Formula	Symmetry	Theory	Absorption cross section per particle volume (C_abs/V) for a small sphere immersed in water, 400 to 700 nm [μm²/μm³]	Absorption cross section per particle volume (C_abs/V) for a small sphere immersed in water, 700 to 1350 nm [μm²/μm³]
CrRu2Sn	No. 225	r2SCAN	8.3	2.0
MnNi5Te	P4/mmm	r2SCAN	17	3.5
Ge5Ru3Tm2	No. 72	r2SCAN	9.8	4.9
Sc3Ir4Zn	R-3m	r2SCAN	19	5.3
Y3Bi2Sb	P-3m1	r2SCAN+rVV10	12	4.2
GeP3Sc8Te4	No. 166	r2SCAN	13	6.9
CaGe6Mn6	No. 191	r2SCAN	14	4.7
Be17Ti2	No. 166	r2SCAN	16	5.6
HfNi5P4	No. 71	r2SCAN	18	7.2
BiLa3	No. 221	r2SCAN+rVV10	23	4.4
AgLa2Ni4Sb3	No. 115	r2SCAN	19	7.2
AuLa2Pd4Zn3	No. 115	r2SCAN	21	5.2
CaGa2Pt2Ti	No. 164	r2SCAN	17	6.5
Al2HfLaNi4	No. 187	r2SCAN	18	6.6
Pt2Rh3Y8	No. 65	r2SCAN	25	6.8
GaMgPd2	No. 63	r2SCAN	36	2.1
Ga2Pt3S2	No. 166	r2SCAN	18	7.4
ZrV2B6	P6/mmm	r2SCAN	16	4.9
La3Y2Mg	P4/mmm	r2SCAN	18	5.0
AgLa2	No. 139	r2SCAN	22	4.9
ScHf4N4	I4/m	r2SCAN	23	5.5
Ba3Pd3Zn	No. 63	r2SCAN	23	8.2
ZrRuAu2	P4/mmm	r2SCAN	7.1	1.9
NSnU	No. 129	r2SCAN	17	4.8
Ni2Si3Y2	No. 63	r2SCAN	14	5.2
Ag2GeTe4Zn	No. 121	r2SCAN+rVV10	6.9	3.7
La2Rh2Si	No. 15	r2SCAN	13	4.6
Mg2Rh3Zr3	No. 193	r2SCAN	15	4.6
FeRh2Si	No. 63	r2SCAN	13	4.9
YbNiC2	Amm2	r2SCAN	15	7.2
C3NO4Sc8	No. 166	r2SCAN	11	14
CuPdSi2Sr	No. 119	r2SCAN	27	7.3